Computed values

amorphous SiO₂ with 4.1 OH/nm², reaction [C6H5O]* + Ru(EtCp)2 → EtCp* + [C6H5O]Ru(EtCp) (Ru(EtCp)2 = bis(ethylcyclopentadienyl)ruthenium) at a full inhibitor layer of phenol (bound by phenol + OH* → C6H5O* + H2O; 4.1 per nm²), surface cell area 1.45 nm², p = 10 Pa by transition-state theory on r²SCAN+rVV10 (remark: not checked against measurements; from a constrained structure, not a true saddle; one patch of a glass that a learned potential made; the final products' energy is unknown; the slab has a lower form; with estimated vibrations) -> log10 of the net turnover frequency in s⁻¹ at 150 °C, neglecting competing reactions -61.4, log10 of the net turnover frequency in s⁻¹ at 250 °C, neglecting competing reactions -50.3, log10 of the net turnover frequency in s⁻¹ at 350 °C, neglecting competing reactions -42.7